Computed values

one-shot HSE06 on r2SCAN+rVV10 orbitals and geometries gives a substrate-free HfO2 film 8 cation layers thick, cut parallel to the (110) plane of the tetragonal P42/nmc crystal (reference cell for hkl: 3.6 × 3.6 × 5.2 Å, adsorbate loading per face: 2 H2O per 26 Å²) (remark: not checked against measurements) a ΔE_bulk of the parent phase relative to the m-phase (P21/c) of 155.5 meV per cation.
one-shot HSE06 on r2SCAN+rVV10 orbitals and geometries gives a substrate-free ZrO2 film 6 cation layers thick, cut parallel to the (100) plane of the cubic Fm-3m crystal (no adsorbates, symmetry imposed) (remark: not checked against measurements) a ΔE_bulk of the parent phase relative to the m-phase (P21/c) of 174.4 meV per cation.
PBEsol on r2SCAN+rVV10 geometries predicts that a free-standing (100) film of 8 cation layers cut from polar orthorhombic (Pca21) Hf0.5Zr0.5O2 (polar axis c, Hf and Zr in alternate planes, in-plane lattice relaxed, with areas as cut, bare, faces named by its polarization as cut) (remark: not checked against measurements) has a ΔE_bulk of the parent phase relative to the m-phase (P21/c) of 55.2 meV per cation.